{"compound": "FeOCl", "space_group": "Pmmn, #59", "method": "r²SCAN+U+rVV10", "electron mass within layers [m_e]": 1.9, "electron density of states mass [m_e]": 7.8, "effective density of conduction states at 300 K [per cm³]": 5.5e+20, "distance to the next conduction band of its spin [eV]": 0.10, "hole mass [m_e]": 1.2, "hole mass within layers [m_e]": 0.91}
{"compound": "TlPCl₃", "space_group": "P1̄, #2", "method": "r²SCAN+rVV10", "electron mass within layers [m_e]": 0.16, "electron density of states mass [m_e]": 2.6, "effective density of conduction states at 300 K [per cm³]": 1.1e+20, "distance to the next conduction band [eV]": 1.46, "hole mass [m_e]": 0.29, "hole mass within layers [m_e]": 0.19}
{"compound": "VCr₂I₆", "space_group": "C2/m, #12", "method": "r²SCAN+U+rVV10", "electron mass within layers [m_e]": 1.3, "electron density of states mass [m_e]": 2.8, "effective density of conduction states at 300 K [per cm³]": 1.2e+20, "distance to the next conduction band of its spin [eV]": 0.00, "distance to the conduction bottom of the other spin [eV]": 1.79, "hole mass [m_e]": 1.2}
{"compound": "BaV2F12", "space_group": "C2", "method": "r²SCAN+rVV10", "electron mass within layers [m_e]": 31, "electron density of states mass [m_e]": 22, "effective density of conduction states at 300 K [per cm³]": 2.5e+21, "distance to the next conduction band [eV]": 0.00, "hole mass [m_e]": 20, "hole mass within layers [m_e]": 13}
{"compound": "PdSb₂S₄", "space_group": "P2₁/c, #14", "method": "r²SCAN+rVV10", "electron mass within layers [m_e]": 0.76, "electron density of states mass [m_e]": 2.1, "effective density of conduction states at 300 K [per cm³]": 7.9e+19, "distance to the next conduction band [eV]": 0.13, "hole mass [m_e]": 0.54, "hole mass within layers [m_e]": 0.45}
{"compound": "KCl5", "space_group": "Cm", "method": "r²SCAN+rVV10", "electron mass within layers [m_e]": 5.4, "electron density of states mass [m_e]": 6.2, "effective density of conduction states at 300 K [per cm³]": 3.9e+20, "distance to the next conduction band [eV]": 0.33, "hole mass [m_e]": 2.3, "hole mass within layers [m_e]": 1.7}
{"compound": "CaThBr6", "space_group": "Pmma", "method": "r²SCAN+rVV10", "electron mass within layers [m_e]": 15, "electron density of states mass [m_e]": 10, "effective density of conduction states at 300 K [per cm³]": 8.4e+20, "distance to the next conduction band [eV]": 0.00, "hole mass [m_e]": 1.5, "hole mass within layers [m_e]": 1.0}
{"compound": "Cd₂At₃Br", "space_group": "Pmm2, #25", "method": "r²SCAN+rVV10", "electron mass within layers [m_e]": 0.18, "electron density of states mass [m_e]": 0.19, "effective density of conduction states at 300 K [per cm³]": 2e+18, "distance to the next conduction band [eV]": 1.59, "hole mass [m_e]": 1.0, "hole mass within layers [m_e]": 0.71}
{"compound": "HgAsS₂", "space_group": "C2, #5", "method": "r²SCAN+rVV10", "electron mass within layers [m_e]": 0.65, "electron density of states mass [m_e]": 0.73, "effective density of conduction states at 300 K [per cm³]": 1.6e+19, "distance to the next conduction band [eV]": 1.05, "hole mass [m_e]": 0.63, "hole mass within layers [m_e]": 0.53}
{"compound": "UCaBr₆", "space_group": "C2/c, #15", "method": "r²SCAN+rVV10", "electron mass within layers [m_e]": 20, "electron density of states mass [m_e]": 14, "effective density of conduction states at 300 K [per cm³]": 1.4e+21, "distance to the next conduction band of its spin [eV]": 0.00, "distance to the conduction bottom of the other spin [eV]": 0.86, "hole mass [m_e]": 20}
{"compound": "LaNI", "space_group": "C2/m, #12", "method": "r²SCAN+rVV10", "electron mass within layers [m_e]": 1.1, "electron density of states mass [m_e]": 2.1, "effective density of conduction states at 300 K [per cm³]": 7.9e+19, "distance to the next conduction band [eV]": 1.29, "hole mass [m_e]": 0.88, "hole mass within layers [m_e]": 0.60}
{"compound": "VNbS₄", "space_group": "Cmm2, #35", "method": "r²SCAN+rVV10", "electron mass within layers [m_e]": 2.4, "electron density of states mass [m_e]": 3.7, "effective density of conduction states at 300 K [per cm³]": 1.8e+20, "distance to the next conduction band of its spin [eV]": 0.16, "hole mass [m_e]": 3.9, "hole mass within layers [m_e]": 3.6}
{"compound": "C6H4AgN5", "space_group": "P-1", "method": "r²SCAN+rVV10", "electron mass within layers [m_e]": 6.6, "electron density of states mass [m_e]": 7.4, "effective density of conduction states at 300 K [per cm³]": 5.1e+20, "distance to the next conduction band [eV]": 0.07, "hole mass [m_e]": 4.9, "hole mass within layers [m_e]": 3.7}
{"compound": "Pb3O2(TeO3)", "space_group": "Cmc21", "method": "r²SCAN+rVV10", "electron mass within layers [m_e]": 1.3, "electron density of states mass [m_e]": 2.0, "effective density of conduction states at 300 K [per cm³]": 6.9e+19, "distance to the next conduction band [eV]": 0.40, "hole mass [m_e]": 3.2, "hole mass within layers [m_e]": 5.0}
{"compound": "GeAsP", "space_group": "C2, #5", "method": "r²SCAN+rVV10", "electron mass within layers [m_e]": 0.38, "electron density of states mass [m_e]": 1.2, "effective density of conduction states at 300 K [per cm³]": 3.1e+19, "distance to the next conduction band [eV]": 1.02, "hole mass [m_e]": 0.92, "hole mass within layers [m_e]": 0.88}
{"compound": "CaN2F2", "space_group": "C2/m", "method": "r²SCAN+rVV10", "electron mass within layers [m_e]": 2.7, "electron density of states mass [m_e]": 8.7, "effective density of conduction states at 300 K [per cm³]": 6.5e+20, "distance to the next conduction band [eV]": 0.43, "hole mass [m_e]": 15, "hole mass within layers [m_e]": 14}
{"compound": "BaH₂I", "space_group": "Fmmm, #69", "method": "r²SCAN+rVV10", "electron mass within layers [m_e]": 0.43, "electron density of states mass [m_e]": 0.95, "effective density of conduction states at 300 K [per cm³]": 2.3e+19, "distance to the next conduction band [eV]": 0.90, "hole mass [m_e]": 1.0, "hole mass within layers [m_e]": 3.0}
{"compound": "RhTeI", "space_group": "P21/m", "method": "r²SCAN+rVV10", "electron mass within layers [m_e]": 0.35, "electron density of states mass [m_e]": 0.73, "effective density of conduction states at 300 K [per cm³]": 1.6e+19, "distance to the next conduction band [eV]": 0.43, "hole mass [m_e]": 1.0, "hole mass within layers [m_e]": 0.87}
{"compound": "DyI₂Cl", "space_group": "C2/m, #12", "method": "r²SCAN+rVV10", "electron mass within layers [m_e]": 1.2, "electron density of states mass [m_e]": 2.7, "effective density of conduction states at 300 K [per cm³]": 1.1e+20, "distance to the next conduction band [eV]": 0.06, "hole mass [m_e]": 1.1, "hole mass within layers [m_e]": 1.4}
{"compound": "Bi₂SbS₄I", "space_group": "C2/m, #12", "method": "r²SCAN+rVV10", "electron mass within layers [m_e]": 0.18, "electron density of states mass [m_e]": 0.24, "effective density of conduction states at 300 K [per cm³]": 2.9e+18, "distance to the next conduction band [eV]": 0.85, "hole mass [m_e]": 0.41, "hole mass within layers [m_e]": 0.38}
{"compound": "AgAsSe3F6", "space_group": "C2/m", "method": "r²SCAN+rVV10", "electron mass within layers [m_e]": 1.7, "electron density of states mass [m_e]": 2.2, "effective density of conduction states at 300 K [per cm³]": 7.9e+19, "distance to the next conduction band [eV]": 0.11, "hole mass [m_e]": 4.0, "hole mass within layers [m_e]": 3.1}
{"compound": "GdScS2I2", "space_group": "Pmm2", "method": "r²SCAN+rVV10", "electron mass within layers [m_e]": 1.2, "electron density of states mass [m_e]": 3.2, "effective density of conduction states at 300 K [per cm³]": 1.5e+20, "distance to the next conduction band of its spin [eV]": 0.05, "hole mass [m_e]": 0.69, "hole mass within layers [m_e]": 0.57}
{"compound": "RuOClF", "space_group": "Imm2, #44", "method": "r²SCAN+rVV10", "electron mass within layers [m_e]": 0.37, "electron density of states mass [m_e]": 4.1, "effective density of conduction states at 300 K [per cm³]": 2.1e+20, "distance to the next conduction band of its spin [eV]": 0.00, "hole mass [m_e]": 0.67, "hole mass within layers [m_e]": 0.45}
{"compound": "VCl₃", "space_group": "P1̄, #2", "method": "r²SCAN+U+rVV10", "electron mass within layers [m_e]": 18, "electron density of states mass [m_e]": 9.1, "effective density of conduction states at 300 K [per cm³]": 6.9e+20, "distance to the next conduction band of its spin [eV]": 0.00, "hole mass [m_e]": 8.5, "hole mass within layers [m_e]": 7.8}
{"compound": "C₁₀H₁₃O₁₁Pr", "space_group": "P1̄, #2", "method": "r²SCAN+rVV10", "electron mass within layers [m_e]": 3.1, "electron density of states mass [m_e]": 2.8, "effective density of conduction states at 300 K [per cm³]": 1.2e+20, "distance to the next conduction band [eV]": 0.28, "hole mass [m_e]": 14, "hole mass within layers [m_e]": 10}
{"compound": "AlInF₄", "space_group": "C2/m, #12", "method": "r²SCAN+rVV10", "electron mass within layers [m_e]": 0.60, "electron density of states mass [m_e]": 1.1, "effective density of conduction states at 300 K [per cm³]": 3e+19, "distance to the next conduction band [eV]": 0.06, "hole mass [m_e]": 0.55, "hole mass within layers [m_e]": 0.45}
{"compound": "Np₂PbBr₈", "space_group": "C2/m, #12", "method": "r²SCAN+rVV10", "electron mass within layers [m_e]": 9.8, "electron density of states mass [m_e]": 5.9, "effective density of conduction states at 300 K [per cm³]": 3.6e+20, "distance to the next conduction band of its spin [eV]": 0.00, "distance to the conduction bottom of the other spin [eV]": 0.55, "hole mass [m_e]": 8.0}
{"compound": "GdDyS2Br2", "space_group": "Pmm2", "method": "r²SCAN+rVV10", "electron mass within layers [m_e]": 5.0, "electron density of states mass [m_e]": 11, "effective density of conduction states at 300 K [per cm³]": 9e+20, "distance to the next conduction band of its spin [eV]": 0.00, "hole mass [m_e]": 0.55, "hole mass within layers [m_e]": 0.37}
{"compound": "In₂TeSe₂", "space_group": "C2/m, #12", "method": "r²SCAN+rVV10", "electron mass within layers [m_e]": 0.19, "electron density of states mass [m_e]": 0.26, "effective density of conduction states at 300 K [per cm³]": 3.3e+18, "distance to the next conduction band [eV]": 0.43, "hole mass [m_e]": 0.44, "hole mass within layers [m_e]": 0.30}
{"compound": "C₂₀H₁₆Cu₂N₄O₂₁V₈", "space_group": "P1̄, #2", "method": "r²SCAN+rVV10", "electron mass within layers [m_e]": 44, "electron density of states mass [m_e]": 10, "effective density of conduction states at 300 K [per cm³]": 7.9e+20, "distance to the next conduction band of its spin [eV]": 0.00, "distance to the conduction bottom of the other spin [eV]": 0.34, "hole mass [m_e]": 3.2}
{"compound": "C₅H₅CdIN₆O", "space_group": "P2₁/c, #14", "method": "r²SCAN+rVV10", "electron mass within layers [m_e]": 6.1, "electron density of states mass [m_e]": 8.8, "effective density of conduction states at 300 K [per cm³]": 6.5e+20, "distance to the next conduction band [eV]": 0.00, "hole mass [m_e]": 18, "hole mass within layers [m_e]": 13}
{"compound": "MoCr₂O₈", "space_group": "Cm, #8", "method": "r²SCAN+U+rVV10", "electron mass within layers [m_e]": 3.5, "electron density of states mass [m_e]": 6.1, "effective density of conduction states at 300 K [per cm³]": 3.8e+20, "distance to the next conduction band of its spin [eV]": 0.01, "hole mass [m_e]": 21, "hole mass within layers [m_e]": 16}